Formula  System  Method  Remark  Result
H interstitial near the HfO₂–Ge(001) interface  0.2 Å into the amorphous HfO2 from interface 1, the upper (001) face of Ge against HfO2, bonded to 1 O at charge +1, bonded to 1 O at charge -1  TASK  one site in one model; one charge is only metastable; includes a wider rearrangement of the stack; the H stays a proton, with its electrons on the stack's own atoms; its depth differs with its charge; the same calculation in HSE06 missed its lab check  Et − Ev (+1/0), Ge 0.89 eV
regular germanium-germanium bond close to the Ge(001)/nitrided GeO₂ interface  1.1 Å into the Ge from interface 2, at a site bonded to 3 Ge + 1 N  TASK  one site in one model; one charge is only metastable; its rebonding leaves an atom further out short of a bond; the same calculation in HSE06 missed its lab check  Et − Ev (+2/+1), Ge -0.14 eV; Et − Ev (+1/0), Ge -1.75 eV
vacancy on a Ge site near the interface of pseudomorphic Ge on (001) Si  Δz = 2.2 Å into Ge from interface 1, site with coordination 4 (all Ge)  DFT-HSE06  one site in one model; this method missed its lab check  Et − Ev (0/-1), Ge 0.04 eV; depth of the (0/-1) transition level below the Ge conduction band edge 0.41 eV; Et − Ev (0/-1), Si 1.00 eV; depth of the (0/-1) transition level below the Si conduction band edge 0.12 eV; Et − Ev (-1/-2), Ge 0.29 eV; depth of the (-1/-2) transition level below the Ge conduction band edge 0.15 eV
interstitial H near the interface of Al2O3 on Ge(001)  2.2 Å into the Ge from interface 2, the lower (001) face of Ge against Al2O3, bonded to 1 O at charge +1, bonded to 1 Ge at charge -1  TASK  one site in one model; one charge is only metastable; its depth differs with its charge; the same calculation in HSE06 missed its lab check  Et − Ev (+1/0), Ge 1.44 eV; Et − Ev (+1/-1), Ge 0.89 eV
H interstitial near the SiO₂–Ge(001) interface  within amorphous SiO₂, 0.4 Å off interface 2, attached to 1 O in charge state q = +1, to 1 O in charge state q = -1  DFT-HSE06  one site in one model; includes a wider rearrangement of the stack; its rebonding leaves an atom further out short of a bond; the H stays a proton, with its electrons on the stack's own atoms; its depth differs with its charge; this method missed its lab check  Et − Ev (+1/-1), Ge 0.52 eV; depth of the (+1/-1) transition level below the Ge conduction band edge 0.15 eV; (+1/-1) charge transition level above the VBM of amorphous SiO₂ 4.27 eV; energy from the +1/-1 transition level up to the amorphous SiO₂ CBM 3.20 eV